Compound	Space group	Theory	Remark	Result
chalcopyrite MgGeP2(001) grown on cubic Ge(100)	-	DFT-HSE06	this method missed its lab check	Ec(MgGeP2) - Ec(Ge) 0.26 eV
Ti5CrSb2	I4/mcm	r2SCAN with spin–orbit coupling	-	magnetocrystalline anisotropy K -0.056 MJ/m³; E_MAE -0.050 meV per magnetic atom
rock-salt MnN	Fm-3m	r2SCAN with spin–orbit coupling	-	orbital moment μL of Mn for spins parallel to the c axis -0.002 Bohr magnetons; orbital moment μL of N for spins parallel to the c axis 0.005 Bohr magnetons; μ_orb of Mn (spins ∥ a) -0.006 Bohr magnetons
Bi4GeTe6S	P-3m1	HSE06 with spin–orbit coupling	-	c-axis electrical conductivity per relaxation time σ/τ of the undoped material at 300 K 0.017 ×10¹⁸ per Ω m s; c-axis electrical conductivity per relaxation time σ/τ of the undoped material at 600 K 0.12 ×10¹⁸ per Ω m s; c-axis electrical conductivity per relaxation time σ/τ of the undoped material at 900 K 0.37 ×10¹⁸ per Ω m s